Computed values

Sn substituting for Si at the (211) twin boundary in C11b WSi2, substituting for Si 3.4 Å from the boundary plane, one solute atom per 0.85 nm² / r2SCAN (remark: not checked against measurements) / solute binding energy relative to a substitutional site in bulk WSi2, negative if bound 0.22 eV